Calculated properties

r2SCAN+U gives a (110)-oriented surface of Li₂CrO₃ (C2/c, #15) a H adsorption energy at an anion site of -0.44 eV. r²SCAN predicts that CaNdMnTiO₆ (Pc, #7) has a volume of 11.5 Å^3/atom. HSE predicts that Mg₃MnTe₄ (P-4m2, #115) has a calculated Eg (direct) of 3.34 eV. G0W0@r2SCAN gives AlSiTe (R-3m, #166) (start: r²SCAN) a lowest direct Eg^QP (G0W0 from r2SCAN) of 2.53 eV and a difference between the direct and fundamental band gaps (G0W0 from r2SCAN) of 0.31 eV. r2SCAN+rVV10 predicts that La₃Te₂S (P-3m1, #164) has a bulk modulus B of 67 GPa. r²SCAN gives Sc₁₀As₃Se₃ (P-62m, #189) a volume of 19.3 Å^3/atom. r²SCAN predicts that interstitial H in hcp Fe (P63/mmc) has a binding energy for single-H insertion of 0.11 eV, an effective volume of one added hydrogen atom of 1.3 Å³, a M_tot(host cell + one H atom) − M_tot(host cell) of -0.53 μ_B and a drop in the cell's total magnetization with one H atom added of 0.53 μ_B. HSE06+D3 gives ZnInPS (R3m, #160) a calculated Eg (direct) of 1.77 eV, a calculated Eg (with SOC) of 1.72 eV, a mass density of 4.54 g/cm³ and an E_hull (compound itself excluded from the hull) of 68 meV/atom.